- dissociation of Si2H6* into SiH3SiH2* and H* on the Si-terminated C54 TiSi2(111) surface precovered with 8.8 Br atoms/nm², 1.36 nm² cell: rev-vdW-DF2 (remark: this method missed its lab check on clean surfaces' barriers; the layer has a lower arrangement that the search missed; the surface itself rearranges; the search may have missed a lower arrangement of the layer; may include a further rebuilding of the surface; the layer is metastable) energy of the transition state relative to the gas-phase reactant 1.09 eV
- W(110) (clean surface), ordered monolayer of the carboxylic acid C12H24O2 (R-COOH → RCOO* + ½ H2, R = undecyl), 4.04 molecules per nm², 2 per cell: r2SCAN+rVV10 on rev-vdW-DF2 geometries (remark: not checked against measurements) reaction energy per molecule (from the uncoated surface and the gas, negative if favourable) -3.07 eV, work function of the uncoated surface 5.02 eV